Simulation summary

## ordered MgTe₀.₇₅Se₀.₂₅ [No. 25]
DFT-HSE06 results
theoretical minimum direct energy gap: 2.95 eV

## AlBaBO₄ [No. 146]
DFT-HSE06 results
theoretical minimum direct energy gap: 6.11 eV
theoretical band gap with SOC: 6.04 eV
ρ_calc: 4.21 g/cm^3
decomposition energy (negative if stable): 23 meV atom⁻¹

## ZnHg₂S₃ [No. 44]
DFT-HSE06 results
theoretical minimum direct energy gap: 1.14 eV

## Hg₂GeSe₄ [No. 82]
DFT-HSE06 results
theoretical minimum direct energy gap: 1.25 eV
experimental value: band gap = 1.17 eV (low-temperature tetragonal)